Compound & Space group & Method & Result \\
\hline
Sr$_{2}$Pd$_{3}$Ga$_{4}$Ge & P$\bar{4}$m2, no. 115 & r2SCAN meta-GGA & average net Bader charge per Sr atom 1.40 e; average net Bader charge per Pd atom -0.95 e; average net Bader charge per Ga atom 0.14 e; average net Bader charge per Ge atom -0.49 e \\
Sr$_{2}$Pt$_{3}$Sn$_{4}$Ge & P$\bar{4}$m2, no. 115 & r2SCAN meta-GGA & average net Bader charge per Sr atom 1.44 e; average net Bader charge per Pt atom -1.38 e; average net Bader charge per Sn atom 0.41 e; average net Bader charge per Ge atom -0.40 e \\
Ca$_{2}$Ni$_{7}$ & R$\bar{3}$m, no. 166 & r2SCAN meta-GGA & average net Bader charge per Ca atom 1.31 e; average net Bader charge per Ni atom -0.37 e \\
SrCa$_{3}$Rh & P$\bar{1}$, no. 2 & r2SCAN meta-GGA & average net Bader charge per Sr atom 1.00 e; average net Bader charge per Ca atom 0.80 e; average net Bader charge per Rh atom -3.40 e \\
Y$_{2}$RhCu$_{3}$Ge$_{4}$ & P$\bar{4}$m2, no. 115 & r2SCAN meta-GGA & average net Bader charge per Y atom 1.74 e; average net Bader charge per Rh atom -0.84 e; average net Bader charge per Cu atom -0.33 e; average net Bader charge per Ge atom -0.41 e \\
CrMoS$_{4}$ & P$\bar{6}$m2, no. 187 & r2SCAN+rVV10 & average net Bader charge per Cr atom 1.30 e; average net Bader charge per Mo atom 1.30 e; average net Bader charge per S atom -0.65 e \\
La3Ag2Sn & Cmmm & r2SCAN meta-GGA & average net Bader charge per La atom 1.27 e; average net Bader charge per Ag atom -1.15 e; average net Bader charge per Sn atom -1.52 e \\
alpha-magnesium sulfate & - & r2SCAN meta-GGA & average net Bader charge per Mg atom 1.79 e; average net Bader charge per S atom 4.13 e; average net Bader charge per O atom -1.48 e \\
BaSrCu3CmO7 & Pmm2 & r2SCAN+U & average net Bader charge per Ba atom 1.56 e; average net Bader charge per Sr atom 1.63 e; average net Bader charge per Cu atom 1.10 e; ⟨q$_{Bader}$⟩(Cm) 2.18 e; average net Bader charge per O atom -1.24 e \\
V$_{4}$Rh$_{4}$Ir$_{5}$ & I4/m, no. 87 & r2SCAN meta-GGA & average net Bader charge per V atom 1.30 e; average net Bader charge per Rh atom -0.43 e; average net Bader charge per Ir atom -0.69 e \\
Ba$_{10}$Ta$_{10}$O$_{21}$N$_{9}$ & Pmmm, no. 47 & r2SCAN meta-GGA & average net Bader charge per Ba atom 1.53 e; average net Bader charge per Ta atom 2.80 e; average net Bader charge per O atom -1.35 e; average net Bader charge per N atom -1.65 e \\
Rb$_{5}$Se$_{3}$ & I4/m, no. 87 & r2SCAN+rVV10 & average net Bader charge per Rb atom 0.76 e; average net Bader charge per Se atom -1.27 e \\
K2SrCdI6 & R3 & r2SCAN+rVV10 & average net Bader charge per K atom 0.84 e; average net Bader charge per Sr atom 1.54 e; average net Bader charge per Cd atom 0.95 e; average net Bader charge per I atom -0.70 e \\
TiCu4Zn5 & P4/mmm & r2SCAN meta-GGA & average net Bader charge per Ti atom 1.03 e; average net Bader charge per Cu atom -0.18 e; average net Bader charge per Zn atom -0.06 e \\
TaPtGe & Pnma, no. 62 & r2SCAN meta-GGA & average net Bader charge per Ta atom 1.25 e; average net Bader charge per Pt atom -1.14 e; average net Bader charge per Ge atom -0.12 e \\
SnTe5 & C2/m & r2SCAN+rVV10 & average net Bader charge per Sn atom 0.85 e; average net Bader charge per Te atom -0.17 e \\